| Crystal | Theory | Remark | Result |
|---|---|---|---|
| Fd-3m TiW(100) [bcc (100)] on P-3m1 PtSe2(0001) | r²SCAN+rVV10 | - | interface separation energy 2.69 J m-2; shortest interfacial contact distance 2.44 Å; interfacial contact potential -1.11 eV |
| TaN-ended TaN(0001) (ε-TaN type)–Sn(100) interface | r²SCAN+rVV10 | - | work of interfacial separation per unit area 1.23 J m-2; work of adhesion (lesser of the work of separation and twice the metal surface energy) 1.19 J m-2; contact angle (CA) 0 degrees; interfacial distance 2.32 Å |
| rhombohedral As(0001)/rhombohedral YI3(0001) interface | r²SCAN+rVV10 | this method failed a lab check: work of separation | interface separation energy 0.20 J m-2 |
| cubic LiCl(100)/cubic In2O3(100) interface | r²SCAN+rVV10 | - | interface separation energy 0.78 J m-2; shortest interfacial contact distance 1.80 Å; potential step due to the interface dipole -0.52 eV |